Compound & Symmetry & Functional & Result & observed \\
\hline
Ti$_2$Se$_5$S & Pm & HSE06+D3 & calculated density 5.156 g/cm^3; avg. NN distance r$_{NN}$ 2.393 Å; a 5.211 Å; b-axis length 3.509 Å; lattice parameter c 9.283 Å; conventional unit-cell parameter β 97.43 deg & - \\
ZrW$_2$O$_8$ & C2/m & GGA-PBEsol & calculated density 5.217 g/cm^3; avg. NN distance r$_{NN}$ 1.828 Å; a 9.674 Å; b-axis length 6.029 Å; avg. distance from W to its 4 NNs 1.806 Å & ZrW2O8 (cubic, ordered, P213): density = 5.0345 g/cm³ (0.3 K) \\
Ba$_8$As$_4$SeS & F$\bar{4}$3m & HSE06 hybrid DFT & calculated density 3.998 g/cm^3; avg. NN distance r$_{NN}$ 3.208 Å; a 13.59 Å; avg. distance from S to its 4 NNs 3.161 Å; avg. distance from Se to its 4 NNs 3.223 Å & - \\
Fe2SN3 & Pm & GGA-PBEsol & calculated density 5.928 g/cm^3; avg. NN distance r$_{NN}$ 1.626 Å; a 4.002 Å; b-axis length 2.690 Å; lattice parameter c 4.836 Å; conventional unit-cell parameter β 90.71 deg & - \\
SrPbAl2O6 & Fm-3m & r2SCAN meta-GGA & calculated density 6.861 g/cm^3; avg. NN distance r$_{NN}$ 2.044 Å; a 7.551 Å; avg. distance from Sr to its 12 NNs 2.670 Å; avg. distance from Pb to its 12 NNs 2.670 Å & - \\
Ag2PdCd & P4/mmm & r2SCAN meta-GGA & calculated density 10.53 g/cm^3; avg. NN distance r$_{NN}$ 2.862 Å; avg. distance from Ag to its 12 NNs 2.895 Å; avg. distance from Pd to its 12 NNs 2.895 Å & - \\
MnFe$_7$B$_8$ & Cm & GGA-PBEsol & calculated density 7.100 g/cm^3; avg. NN distance r$_{NN}$ 1.954 Å; a 7.950 Å; b-axis length 5.890 Å; lattice parameter c 5.317 Å; conventional unit-cell parameter β 90.03 deg & - \\
K$_4$AgAuBr$_{10}$ & P4mm & HSE06 hybrid DFT & calculated density 3.813 g/cm^3; avg. NN distance r$_{NN}$ 2.826 Å; a 7.868 Å; lattice parameter c 8.865 Å; avg. distance from Ag to its 4 NNs 2.513 Å; avg. distance from Au to its 4 NNs 2.464 Å & - \\
CaMg$_3$Hg$_4$As$_4$ & P1 & GGA-PBEsol & calculated density 7.147 g/cm^3; avg. NN distance r$_{NN}$ 2.711 Å; a 5.123 Å; b-axis length 7.799 Å; lattice parameter c 8.244 Å; avg. distance from Ca to its 9 NNs 3.147 Å & - \\
Pd7Pb8 & P2/m & r2SCAN meta-GGA & calculated density 11.96 g/cm^3; avg. NN distance r$_{NN}$ 2.813 Å; a 5.766 Å; b-axis length 4.389 Å; lattice parameter c 13.42 Å; conventional unit-cell parameter β 100.7 deg & - \\
La$_4$Ni$_3$PtSn$_2$ & Cm & r2SCAN meta-GGA & calculated density 8.207 g/cm^3; avg. NN distance r$_{NN}$ 2.756 Å; a 8.456 Å; b-axis length 7.753 Å; lattice parameter c 7.491 Å; conventional unit-cell parameter β 106.4 deg & - \\
Cs$_3$RbTeSSe$_4$ & Cm & HSE06 hybrid DFT & calculated density 4.029 g/cm^3; avg. NN distance r$_{NN}$ 2.852 Å; a 11.76 Å; b-axis length 8.025 Å; lattice parameter c 8.393 Å; conventional unit-cell parameter β 92.63 deg & - \\
Ag$_4$Au$_4$Ga$_2$Sb & C2/m & GGA-PBEsol & calculated density 12.81 g/cm^3; avg. NN distance r$_{NN}$ 2.766 Å; a 14.55 Å; b-axis length 4.030 Å; lattice parameter c 6.763 Å; conventional unit-cell parameter β 104.5 deg & - \\
Y$_3$Zn$_2$Ag & P$\bar{3}$m1 & r2SCAN meta-GGA & calculated density 6.061 g/cm^3; avg. NN distance r$_{NN}$ 3.077 Å; a 5.070 Å; lattice parameter c 6.219 Å; avg. distance from Ag to its 8 NNs 3.113 Å; avg. distance from Zn to its 8 NNs 3.103 Å & - \\
Cs2K2Mg4Sb3As & I4mm & HSE06 hybrid DFT & calculated density 3.617 g/cm^3; avg. NN distance r$_{NN}$ 3.106 Å; a 6.805 Å; lattice parameter c 17.48 Å; avg. distance from Sb to its 4 NNs 2.920 Å; avg. distance from As to its 4 NNs 2.757 Å & - \\
Sc$_2$Pd$_8$Zn$_2$In$_3$Ga & Immm & r2SCAN meta-GGA & calculated density 9.446 g/cm^3; avg. NN distance r$_{NN}$ 2.730 Å; a 6.177 Å; b-axis length 6.651 Å; lattice parameter c 12.72 Å; avg. distance from Ga to its 8 NNs 2.704 Å & - \\
MgNiGa & P$\bar{6}$2m & r2SCAN meta-GGA & calculated density 5.892 g/cm^3; avg. NN distance r$_{NN}$ 2.569 Å; a 7.076 Å; lattice parameter c 2.978 Å; avg. distance from Ni to its 11 NNs 2.674 Å & - \\
Pd6Pt2In & Immm & r2SCAN meta-GGA & calculated density 13.70 g/cm^3; avg. NN distance r$_{NN}$ 2.774 Å; a 3.922 Å; b-axis length 8.372 Å; lattice parameter c 8.444 Å; avg. distance from Pt to its 12 NNs 2.787 Å & - \\
AgAl2Cu2 & P4/m & GGA-PBEsol & calculated density 7.023 g/cm^3; avg. NN distance r$_{NN}$ 2.559 Å; a 6.801 Å; lattice parameter c 2.954 Å; avg. distance from Ag to its 12 NNs 2.794 Å & - \\
Cu$_3$AgTiTe$_4$ & I222 & HSE06 hybrid DFT & calculated density 6.234 g/cm^3; avg. NN distance r$_{NN}$ 2.592 Å; a 6.029 Å; b-axis length 6.289 Å; lattice parameter c 12.04 Å; avg. distance from Cu to its 4 NNs 2.609 Å & - \\
ScIn$_3$Zn$_2$N$_2$ & Amm2 & r2SCAN meta-GGA & calculated density 6.732 g/cm^3; avg. NN distance r$_{NN}$ 2.412 Å; a 4.462 Å; b-axis length 3.502 Å; lattice parameter c 17.30 Å; avg. distance from Sc to its 2 NNs 2.112 Å & - \\
HfNiPdSn & F$\bar{4}$3m & r2SCAN meta-GGA & calculated density 11.65 g/cm^3; avg. NN distance r$_{NN}$ 2.776 Å; avg. distance from Pd to its 8 NNs 2.776 Å; avg. distance from Ni to its 8 NNs 2.776 Å & - \\
Ga$_5$ScN$_6$ & C2/m & HSE06 hybrid DFT & calculated density 6.796 g/cm^3; avg. NN distance r$_{NN}$ 2.076 Å; a 5.217 Å; b-axis length 9.076 Å; lattice parameter c 5.216 Å; conventional unit-cell parameter β 109.1 deg & - \\
Ta$_5$VRhNi & Pmm2 & r2SCAN meta-GGA & calculated density 14.46 g/cm^3; avg. NN distance r$_{NN}$ 2.582 Å; a 5.064 Å; b-axis length 5.080 Å; lattice parameter c 4.988 Å; avg. distance from V to its 14 NNs 2.930 Å & - \\